zirconium rhodium silicide ZrRh5Si in P4/mmm, tetragonal by DFT-r2SCAN → intraband plasma frequency 4.90 eV, r.m.s. Fermi speed 4.72 ×10⁵ m/s, interconnect figure of merit ρλ 10.5 ×10⁻¹⁶ Ω m², min. plasma freq. 4.55 eV, largest principal plasma frequency 5.06 eV, ρ × λ (best axis) 9.96 ×10⁻¹⁶ Ω m²
Bi3Te2Se in P-3m1 by r²SCAN+rVV10 → intraband plasma frequency 0.46 eV, r.m.s. Fermi speed 3.41 ×10⁵ m/s, interconnect figure of merit ρλ 858 ×10⁻¹⁶ Ω m², min. plasma freq. 0.14 eV, largest principal plasma frequency 0.55 eV, ρ × λ (best axis) 597 ×10⁻¹⁶ Ω m²
Y6CTe2 in P21/c, monoclinic by r²SCAN+rVV10 → intraband plasma frequency 1.40 eV, r.m.s. Fermi speed 1.65 ×10⁵ m/s, interconnect figure of merit ρλ 45.3 ×10⁻¹⁶ Ω m², min. plasma freq. 1.32 eV, largest principal plasma frequency 1.48 eV, ρ × λ (best axis) 41.0 ×10⁻¹⁶ Ω m²
ScZnIn intermetallic in Imm2, orthorhombic by DFT-r2SCAN → intraband plasma frequency 3.52 eV, r.m.s. Fermi speed 4.45 ×10⁵ m/s, interconnect figure of merit ρλ 19.0 ×10⁻¹⁶ Ω m², min. plasma freq. 3.14 eV, largest principal plasma frequency 3.74 eV, ρ × λ (best axis) 17.6 ×10⁻¹⁶ Ω m²
Ni3Ga2Al intermetallic in P4/mmm, tetragonal by DFT-r2SCAN → intraband plasma frequency 6.92 eV, r.m.s. Fermi speed 7.37 ×10⁵ m/s, interconnect figure of merit ρλ 7.72 ×10⁻¹⁶ Ω m², min. plasma freq. 6.59 eV, largest principal plasma frequency 7.08 eV, ρ × λ (best axis) 7.39 ×10⁻¹⁶ Ω m²
Fe2BeP in Fm-3m by DFT-r2SCAN → intraband plasma frequency 5.71 eV, r.m.s. Fermi speed 4.16 ×10⁵ m/s, interconnect figure of merit ρλ 7.51 ×10⁻¹⁶ Ω m²
Sr3Rh4Bi4 intermetallic in I-43m, cubic by r²SCAN+rVV10 → intraband plasma frequency 1.83 eV, r.m.s. Fermi speed 2.95 ×10⁵ m/s, interconnect figure of merit ρλ 45.0 ×10⁻¹⁶ Ω m², current spin polarization 97 %
Mg3Ag4Zn4 in I4/mmm by DFT-r2SCAN → intraband plasma frequency 7.53 eV, r.m.s. Fermi speed 12.2 ×10⁵ m/s, interconnect figure of merit ρλ 11.0 ×10⁻¹⁶ Ω m², min. plasma freq. 6.99 eV, largest principal plasma frequency 7.79 eV, ρ × λ (best axis) 10.2 ×10⁻¹⁶ Ω m²
calcium yttrium zirconium arsenide Ca3YZr2As6 in C2/m, monoclinic by DFT-r2SCAN → intraband plasma frequency 2.64 eV, r.m.s. Fermi speed 5.23 ×10⁵ m/s, interconnect figure of merit ρλ 39.1 ×10⁻¹⁶ Ω m², min. plasma freq. 2.12 eV, largest principal plasma frequency 2.87 eV, ρ × λ (best axis) 33.1 ×10⁻¹⁶ Ω m²
Fe3Pt2 intermetallic in P4/mmm, tetragonal by DFT-r2SCAN → intraband plasma frequency 6.07 eV, r.m.s. Fermi speed 5.41 ×10⁵ m/s, interconnect figure of merit ρλ 9.65 ×10⁻¹⁶ Ω m², min. plasma freq. 5.30 eV, largest principal plasma frequency 6.42 eV, ρ × λ (best axis) 7.66 ×10⁻¹⁶ Ω m²
strontium gallium germanide SrGaGe in P63/mmc, hexagonal by DFT-r2SCAN → intraband plasma frequency 2.83 eV, r.m.s. Fermi speed 4.76 ×10⁵ m/s, interconnect figure of merit ρλ 30.4 ×10⁻¹⁶ Ω m², min. plasma freq. 2.44 eV, largest principal plasma frequency 3.47 eV, ρ × λ (best axis) 23.0 ×10⁻¹⁶ Ω m²
LaCu3In2 intermetallic in Cmmm, orthorhombic by DFT-r2SCAN → intraband plasma frequency 4.87 eV, r.m.s. Fermi speed 6.44 ×10⁵ m/s, interconnect figure of merit ρλ 14.0 ×10⁻¹⁶ Ω m², min. plasma freq. 4.41 eV, largest principal plasma frequency 5.40 eV, ρ × λ (best axis) 11.4 ×10⁻¹⁶ Ω m²
AlTa4S8 in P63/mmc by DFT-r2SCAN → intraband plasma frequency 2.55 eV, r.m.s. Fermi speed 4.36 ×10⁵ m/s, interconnect figure of merit ρλ 33.5 ×10⁻¹⁶ Ω m², min. plasma freq. 1.93 eV, largest principal plasma frequency 2.81 eV, ρ × λ (best axis) 26.7 ×10⁻¹⁶ Ω m²
Pd2CuAgAu4 in P4/mmm by DFT-r2SCAN → intraband plasma frequency 6.96 eV, r.m.s. Fermi speed 9.89 ×10⁵ m/s, interconnect figure of merit ρλ 10.5 ×10⁻¹⁶ Ω m², min. plasma freq. 6.59 eV, largest principal plasma frequency 7.15 eV, ρ × λ (best axis) 10.0 ×10⁻¹⁶ Ω m²
yttrium tantalum nitride YTaN2 in Pnma, orthorhombic by DFT-r2SCAN → intraband plasma frequency 1.64 eV, r.m.s. Fermi speed 3.76 ×10⁵ m/s, interconnect figure of merit ρλ 74.5 ×10⁻¹⁶ Ω m², min. plasma freq. 1.32 eV, largest principal plasma frequency 1.93 eV, ρ × λ (best axis) 60.1 ×10⁻¹⁶ Ω m²
zirconium sulfide Zr3S in I-4, tetragonal by DFT-r2SCAN → intraband plasma frequency 1.55 eV, r.m.s. Fermi speed 1.59 ×10⁵ m/s, interconnect figure of merit ρλ 35.4 ×10⁻¹⁶ Ω m², min. plasma freq. 1.54 eV, largest principal plasma frequency 1.56 eV, ρ × λ (best axis) 34.1 ×10⁻¹⁶ Ω m²
Au8Ge3Bi3 in C2/m, monoclinic by DFT-r2SCAN → intraband plasma frequency 4.86 eV, r.m.s. Fermi speed 7.14 ×10⁵ m/s, interconnect figure of merit ρλ 15.9 ×10⁻¹⁶ Ω m², min. plasma freq. 3.85 eV, largest principal plasma frequency 5.44 eV, ρ × λ (best axis) 13.2 ×10⁻¹⁶ Ω m²
Hf3Ti3NiSb2 in P-62m by DFT-r2SCAN → intraband plasma frequency 1.98 eV, r.m.s. Fermi speed 2.55 ×10⁵ m/s, interconnect figure of merit ρλ 34.7 ×10⁻¹⁶ Ω m², min. plasma freq. 0.73 eV, largest principal plasma frequency 3.28 eV, ρ × λ (best axis) 13.3 ×10⁻¹⁶ Ω m²
PdAg3Zn4 intermetallic in Pmna, orthorhombic by DFT-r2SCAN → intraband plasma frequency 6.48 eV, r.m.s. Fermi speed 9.74 ×10⁵ m/s, interconnect figure of merit ρλ 12.0 ×10⁻¹⁶ Ω m², min. plasma freq. 6.11 eV, largest principal plasma frequency 6.69 eV, ρ × λ (best axis) 11.3 ×10⁻¹⁶ Ω m²
YScIn2 in P4/mmm by DFT-r2SCAN → intraband plasma frequency 3.79 eV, r.m.s. Fermi speed 4.75 ×10⁵ m/s, interconnect figure of merit ρλ 18.7 ×10⁻¹⁶ Ω m², min. plasma freq. 3.50 eV, largest principal plasma frequency 3.93 eV, ρ × λ (best axis) 17.8 ×10⁻¹⁶ Ω m²
vanadium chromium silicide V6CrSi in Amm2, orthorhombic by DFT-r2SCAN → intraband plasma frequency 3.72 eV, r.m.s. Fermi speed 2.73 ×10⁵ m/s, interconnect figure of merit ρλ 10.6 ×10⁻¹⁶ Ω m², min. plasma freq. 2.81 eV, largest principal plasma frequency 4.43 eV, ρ × λ (best axis) 7.69 ×10⁻¹⁶ Ω m²
La3Mg2Bi6 intermetallic in C2/m, monoclinic by r²SCAN+rVV10 → intraband plasma frequency 3.87 eV, r.m.s. Fermi speed 11.9 ×10⁵ m/s, interconnect figure of merit ρλ 40.2 ×10⁻¹⁶ Ω m², min. plasma freq. 0.47 eV, largest principal plasma frequency 4.74 eV, ρ × λ (best axis) 26.7 ×10⁻¹⁶ Ω m²
strontium germanide Sr3Ge4 in Immm, orthorhombic by DFT-r2SCAN → intraband plasma frequency 3.48 eV, r.m.s. Fermi speed 5.64 ×10⁵ m/s, interconnect figure of merit ρλ 24.6 ×10⁻¹⁶ Ω m², min. plasma freq. 1.91 eV, largest principal plasma frequency 5.08 eV, ρ × λ (best axis) 12.8 ×10⁻¹⁶ Ω m²
tungsten carbide W2C in Pnnm, orthorhombic by DFT-r2SCAN → intraband plasma frequency 6.25 eV, r.m.s. Fermi speed 6.26 ×10⁵ m/s, interconnect figure of merit ρλ 8.39 ×10⁻¹⁶ Ω m², min. plasma freq. 5.16 eV, largest principal plasma frequency 7.57 eV, ρ × λ (best axis) 5.96 ×10⁻¹⁶ Ω m²
Mg4In3Al intermetallic in P4/mmm, tetragonal by DFT-r2SCAN → intraband plasma frequency 8.92 eV, r.m.s. Fermi speed 13.4 ×10⁵ m/s, interconnect figure of merit ρλ 8.69 ×10⁻¹⁶ Ω m², min. plasma freq. 8.19 eV, largest principal plasma frequency 9.27 eV, ρ × λ (best axis) 8.10 ×10⁻¹⁶ Ω m²
Ca4AuIn3 in P4/mmm by DFT-r2SCAN → intraband plasma frequency 5.40 eV, r.m.s. Fermi speed 7.98 ×10⁵ m/s, interconnect figure of merit ρλ 14.8 ×10⁻¹⁶ Ω m², min. plasma freq. 4.82 eV, largest principal plasma frequency 5.66 eV, ρ × λ (best axis) 13.2 ×10⁻¹⁶ Ω m²
Mg4Au5Bi intermetallic in P4/mmm, tetragonal by DFT-r2SCAN → intraband plasma frequency 6.34 eV, r.m.s. Fermi speed 10.1 ×10⁵ m/s, interconnect figure of merit ρλ 13.1 ×10⁻¹⁶ Ω m², min. plasma freq. 5.29 eV, largest principal plasma frequency 6.81 eV, ρ × λ (best axis) 11.3 ×10⁻¹⁶ Ω m²
W3MoTe2Se2S4 in P3m1, trigonal by r²SCAN+rVV10 → intraband plasma frequency 0.54 eV, r.m.s. Fermi speed 1.89 ×10⁵ m/s, interconnect figure of merit ρλ 358 ×10⁻¹⁶ Ω m², min. plasma freq. 0.00 eV, largest principal plasma frequency 0.66 eV, ρ × λ (best axis) 239 ×10⁻¹⁶ Ω m²
NbNi4Cu in F-43m by DFT-r2SCAN → intraband plasma frequency 2.39 eV, r.m.s. Fermi speed 2.39 ×10⁵ m/s, interconnect figure of merit ρλ 22.0 ×10⁻¹⁶ Ω m²
Mg6Pd5In intermetallic in Immm, orthorhombic by DFT-r2SCAN → intraband plasma frequency 6.65 eV, r.m.s. Fermi speed 9.37 ×10⁵ m/s, interconnect figure of merit ρλ 10.8 ×10⁻¹⁶ Ω m², min. plasma freq. 6.21 eV, largest principal plasma frequency 6.88 eV, ρ × λ (best axis) 10.1 ×10⁻¹⁶ Ω m²
YTa2Co9 intermetallic in R-3m, rhombohedral by DFT-r2SCAN → intraband plasma frequency 2.52 eV, r.m.s. Fermi speed 1.72 ×10⁵ m/s, interconnect figure of merit ρλ 15.9 ×10⁻¹⁶ Ω m², min. plasma freq. 2.41 eV, largest principal plasma frequency 2.58 eV, ρ × λ (best axis) 14.9 ×10⁻¹⁶ Ω m²
Sr2PtAg intermetallic in Amm2, orthorhombic by DFT-r2SCAN → intraband plasma frequency 3.93 eV, r.m.s. Fermi speed 6.30 ×10⁵ m/s, interconnect figure of merit ρλ 21.5 ×10⁻¹⁶ Ω m², min. plasma freq. 3.16 eV, largest principal plasma frequency 4.66 eV, ρ × λ (best axis) 16.2 ×10⁻¹⁶ Ω m²